| compound | symmetry | functional | result |
|---|---|---|---|
| Cu3MoO6 | Pa-3 | DFT (r2SCAN) | magnetic moment per atom 0.00 μ_B/atom |
| ScMg$_3$TiSb$_4$ | Cmc2$_1$ | r2SCAN+rVV10 | volume per atom 23.8 Å³/atom |